{"compound": "perovskite BaTiO3 supercell of 8 formula units with 1 Ti replaced by Zn and 1 O removed", "system": "lowest-energy configuration found, zero stress, space group Cm, pseudocubic axes with a ≤ b ≤ c", "method": "LDA", "remark": "the same calculation in r2SCAN+rVV10 missed its lab check; the cell is polar, so this may be a frozen ferroelectric's response", "soft-mode frequency along a [cm-1]": 85, "soft-mode frequency along b [cm-1]": 85, "soft-mode frequency along c [cm-1]": 148, "soft-mode share of the ionic permittivity along a": 0.35, "soft-mode share of the ionic permittivity along b": 0.35, "soft-mode share of the ionic permittivity along c": 0.25}
{"compound": "perovskite SrTiO3 with 6 Sr replaced by Ba and 6 Ti by Hf in a supercell of 8 formula units", "system": "single SQS, zero stress, space group Cm, pseudocubic a ≤ b ≤ c", "method": "LDA", "remark": "the same calculation in r2SCAN+rVV10 missed its lab check; the cell is polar, so this may be a frozen ferroelectric's response; omits the quantum motion that keeps real SrTiO3 non-polar", "soft-mode frequency along a [cm-1]": 168, "soft-mode frequency along b [cm-1]": 168, "soft-mode frequency along c [cm-1]": 69, "soft-mode share of the ionic permittivity along a": 0.16, "soft-mode share of the ionic permittivity along b": 0.16, "soft-mode share of the ionic permittivity along c": 0.17}
{"compound": "periodic anatase TiO2/SiO2 (100) heterostructure", "system": "2 and 1 cation planes in turn, stress-free, space group P1, the ideal anatase cell's axes", "method": "r²SCAN+rVV10", "remark": "this method missed its lab check", "soft-mode frequency along a [cm-1]": 280, "soft-mode frequency along b [cm-1]": 154, "soft-mode frequency along c [cm-1]": 330, "soft-mode share of the ionic permittivity along a": 0.24, "soft-mode share of the ionic permittivity along b": 0.21, "soft-mode share of the ionic permittivity along c": 0.09}